DFT results

monoclinic ordered Mg0.5Cd0.5Se0.75S0.25 (Cm); PET-OMAD-S (machine-learned potential); shear modulus (Hill average) 13.68 GPa; Young's modulus (Hill average) 37.62 GPa; highest zone-centre vibration of the computed cell 315.8 cm⁻¹; energy of mixing from MgCdS2 and MgCdSe2 in the P3m1 structure 10.79 meV/atom; Poisson's ratio (Hill average) 0.375; longitudinal speed of sound in a polycrystal 3.988 km/s
orthorhombic TaW2 (Fmmm); PBEsol; volume 16.2 Å³ per atom